crystal, system, theory, Cl-S distance at the transition state (a bond that the reaction breaks) [Å], lower bound on the transition state's imaginary frequency [cm-1]
unmodified (001) face of monoclinic-phase WO3, "etch step SOCl2(g) → 2 Cl (each on 1 W) + SO (on 1 O) (SOCl2 breaking its S-Cl bond), 1.08 nm² supercell", r²SCAN+rVV10, 2.75, 158